First-principles data

* Ca2Ni4AgBi3 (P-4m2): vdW-DF3-opt1 electronic DOS in a window of about ±0.2 eV centered on the Fermi energy 0.554 states/eV per atom
* RuNi3 (No. 221), cell parameters taken from RuPd3: OFR2 electronic DOS in a window of about ±0.2 eV centered on the Fermi energy 1.240 states/eV per atom, Fermi-surface average of vF 2.302 10⁵ m/s, spin polarization near EF -56.09 %, maximum atom-resolved spin moment 1.982 Bohr magnetons
* rutile vanadium(IV) oxide: GGA-PBEsol electronic DOS in a window of about ±0.2 eV centered on the Fermi energy 0.507 states/eV per atom, spin polarization near EF 81.72 %, maximum atom-resolved spin moment 0.861 Bohr magnetons
* wolfram (No. 229), -1.5% [111] uniaxial strain: SCAN+rVV10 electronic DOS in a window of about ±0.2 eV centered on the Fermi energy 0.421 states/eV per atom, Fermi-surface average of vF 8.762 10⁵ m/s, strain energy 5.350 meV/atom, uniaxial stress (+ tensile, − compressive) -6.601 GPa
* Sc4SnTe3 (No. 221): WC electronic DOS in a window of about ±0.2 eV centered on the Fermi energy 0.487 states/eV per atom
* CoPtNiSi3 (No. 25), -3.6% strain along [100], no Poisson relaxation: r²SCAN electronic DOS in a window of about ±0.2 eV centered on the Fermi energy 0.503 states/eV per atom, strain energy 12.10 meV/atom, uniaxial stress (+ tensile, − compressive) -7.975 GPa
* Cr3Co (No. 223): r²SCAN electronic DOS in a window of about ±0.2 eV centered on the Fermi energy 0.815 states/eV per atom, spin polarization near EF 7.49 %, maximum atom-resolved spin moment 1.469 Bohr magnetons
* CaNiSi2 (No. 194), +2% [0001] uniaxial strain: GGA-PBEsol electronic DOS in a window of about ±0.2 eV centered on the Fermi energy 0.320 states/eV per atom, strain energy 2.010 meV/atom, uniaxial stress (+ tensile, − compressive) 1.885 GPa
* Fe3Pt2 (No. 164): GGA-PBEsol electronic DOS in a window of about ±0.2 eV centered on the Fermi energy 1.117 states/eV per atom, spin polarization near EF -77.41 %, maximum atom-resolved spin moment 2.969 Bohr magnetons, orbital moment m_orb of the most strongly magnetic element 0.078 Bohr magnetons
* CaAgBi2 (No. 129): LDA electronic DOS in a window of about ±0.2 eV centered on the Fermi energy 0.464 states/eV per atom, VRH shear modulus G 21.47 GPa, Hill-averaged Young's modulus 57.28 GPa, second-order elastic constant C11 90.92 GPa, second-order elastic constant C12 49.06 GPa, second-order elastic constant C13 40.58 GPa
* cubic Laves phase ZrNi2: mBEEF electronic DOS in a window of about ±0.2 eV centered on the Fermi energy 0.922 states/eV per atom
* FeSi (Pm-3m): MS2 electronic DOS in a window of about ±0.2 eV centered on the Fermi energy 0.085 states/eV per atom
* RuCoIr6 (No. 123), at a pressure of 10 GPa: LAK electronic DOS in a window of about ±0.2 eV centered on the Fermi energy 1.007 states/eV per atom
* Ti4Mo3 (C2/m), +1.5% biaxial strain in the (100) plane: r²SCAN (remark: doubtful: the average over energy may be far from the value at the Fermi level itself, and can even change the other way) electronic DOS in a window of about ±0.2 eV centered on the Fermi energy 1.258 states/eV per atom
* SnInO4 (No. 119), -3.6% biaxial strain parallel to (110), zero out-of-plane strain: r²SCAN electronic DOS in a window of about ±0.2 eV centered on the Fermi energy 0.952 states/eV per atom, avg. in-plane stress (+ = tension) -11.05 GPa
* TiNb2MoO6 (No. 146): MS-PBEl electronic DOS in a window of about ±0.2 eV centered on the Fermi energy 0.200 states/eV per atom, spin polarization near EF 77.44 %, maximum atom-resolved spin moment 0.830 Bohr magnetons
* NbW2Mo4 (No. 12): v2-sregTM electronic DOS in a window of about ±0.2 eV centered on the Fermi energy 0.483 states/eV per atom
* cerium(III) oxyfluoride (No. 194): PBEsol+SOC electronic DOS in a window of about ±0.2 eV centered on the Fermi energy 2.360 states/eV per atom, maximum atom-resolved spin moment 0.908 Bohr magnetons, magnitude of the largest atomic orbital magnetic moment 0.810 Bohr magnetons
* NbCrPt6 (No. 187): GGA-PBEsol (remark: doubtful: two programs disagree under PBEsol) electronic DOS in a window of about ±0.2 eV centered on the Fermi energy 0.902 states/eV per atom
* ScAgNiGa (P63mc): r²SCAN electronic DOS in a window of about ±0.2 eV centered on the Fermi energy 0.523 states/eV per atom
* AlSi4Mo5 (No. 123): OFR2 electronic DOS in a window of about ±0.2 eV centered on the Fermi energy 1.125 states/eV per atom
* TaV2Si6 (No. 21), at a pressure of 7.5 GPa: SG4 electronic DOS in a window of about ±0.2 eV centered on the Fermi energy 0.481 states/eV per atom
* Rh2GaAs (No. 26): HSE12 electronic DOS in a window of about ±0.2 eV centered on the Fermi energy 0.251 states/eV per atom
* Sr2PtGe (R3m): GGA-PBEsol electronic DOS in a window of about ±0.2 eV centered on the Fermi energy 0.687 states/eV per atom, VRH shear modulus G 10.51 GPa, Hill-averaged Young's modulus 27.70 GPa, second-order elastic constant C11 76.26 GPa, second-order elastic constant C12 31.42 GPa, second-order elastic constant C13 8.03 GPa
* Ni3Cd (No. 139), cell parameters taken from Ni3Zn: LDA electronic DOS in a window of about ±0.2 eV centered on the Fermi energy 1.143 states/eV per atom, spin polarization near EF -35.12 %, maximum atom-resolved spin moment 0.273 Bohr magnetons
* PtCuPTe2 (No. 36), (100) biaxial strain, ε = +1%: OFR2 electronic DOS in a window of about ±0.2 eV centered on the Fermi energy 0.255 states/eV per atom
* SnWMoS6 (P3m1): LDA electronic DOS in a window of about ±0.2 eV centered on the Fermi energy 0.279 states/eV per atom
* NbMoAl6 (No. 123), -4.5% [001] uniaxial strain: optB88-vdW electronic DOS in a window of about ±0.2 eV centered on the Fermi energy 0.499 states/eV per atom, strain energy 23.25 meV/atom, uniaxial stress (+ tensile, − compressive) -10.99 GPa
* Mg4CuO5 (I4/m): BEEF-vdW electronic DOS in a window of about ±0.2 eV centered on the Fermi energy 0.372 states/eV per atom, spin polarization near EF -60.04 %, maximum atom-resolved spin moment 0.428 Bohr magnetons
* InB2NSb2 (P3m1), on the lattice of GaB2NSb2: LDA+SOC electronic DOS in a window of about ±0.2 eV centered on the Fermi energy 0.069 states/eV per atom
* Ta8Si (I4/mmm): GGA-PBEsol electronic DOS in a window of about ±0.2 eV centered on the Fermi energy 0.890 states/eV per atom
* MgAl2Te4 (No. 97), at a pressure of 4 GPa: LDA electronic DOS in a window of about ±0.2 eV centered on the Fermi energy 0.086 states/eV per atom